| Formula | Symmetry | Method | Result | measured |
|---|---|---|---|---|
| VCuP2S6 | P1 | r2SCAN+rVV10 | mh* at 11° from [110] 1.8 m0; m* of holes at 16° from the normal to (001) 3.1 m0; mh* at 15° from [1−10] 4.4 m0 | - |
| Sr3P3N7 | P2/c | DFT (r2SCAN) | hole eff. mass (8° from c) 0.97 m0; mh at 8° to the (100) plane normal 1.4 m0; hole effective mass along the b axis 16 m0 | - |
| Cd3Cs4F10 | I4/mmm | DFT (r2SCAN) | hole effective mass mh* in the (001) plane 1.4 m0 | - |
| ZnHg2F8 | P-1 | r2SCAN+rVV10 | effective mass of holes at 11° to the b-axis 2.2 m0; m* of holes at 15° from the normal to (001) 6.7 m0; mh at 3° to the (100) plane normal 48 m0 | - |
| Fe(C3H6O)2(SCN)2 | P-1 | r2SCAN+rVV10 | hole effective mass along the a axis 4.0 m0 | - |
| Tl2MoI2Cl4 | C2/m | r2SCAN+U+rVV10 | hole eff. mass (2° from c) 0.37 m0; hole effective mass along the b axis 4.7 m0; mh at 2° to the (100) plane normal 12 m0 | - |
| AuCu2Tl2Br6 | P-1 | r2SCAN+rVV10 | effective mass of holes at 10° to the b-axis 2.7 m0; mh at 6° to the (100) plane normal 3.4 m0; m* of holes at 9° from the normal to (001) 9.3 m0 | - |
| K6H3ClF2 | C2/m | DFT (r2SCAN) | hole effective mass along the b axis 4.1 m0; mh* at 20° from [101] 14 m0 | - |
| chalcopyrite InCuTe2 | - | r2SCAN+rVV10 | hole effective mass mh* in the (001) plane 0.47 m0; m*h,∥c 0.50 m0 | hole mass 0.85 m_e (in the basal plane, from free carrier effects, infrared reflectivity), hole mass 0.66 m_e (along c, from free carrier effects, infrared reflectivity) |
| Rb2HgPdBr6 | I4/mmm | r2SCAN+rVV10 | hole effective mass mh* in the (001) plane 1.8 m0; m*h,∥c 0.20 m0 | - |
| double perovskite IrCuSr2O6 | - | DFT (r2SCAN) | hole effective mass mh* in the (001) plane 1.6 m0; m*h,∥c 11 m0 | - |
| BaAu2Se2 | I41/amd | r2SCAN+rVV10 | hole effective mass mh* in the (001) plane 0.58 m0; m*h,∥c 1.2 m0 | - |
| TaLi6KO6 | R-3m | DFT (r2SCAN) | hole effective mass mh* in the (001) plane 1.5 m0; m*h,∥c 4.5 m0 | - |
| Ti2MnMgO6 | R3 | r2SCAN+U | hole effective mass mh* in the (001) plane 7.1 m0; m*h,∥c 5.1 m0 | - |
| Ho2Rb3SbTe6 | C2/m | r2SCAN+rVV10 | hole effective mass along the b axis 0.79 m0; hole effective mass along the a axis 0.79 m0; mh* (⊥ ab plane) 13 m0 | - |
| PaMnLiO5 | C2/c | r2SCAN+U | mh* at 14° from [101] 1.6 m0; hole effective mass along the b axis 3.0 m0; mh* at 8° from [10−1] 6.6 m0 | - |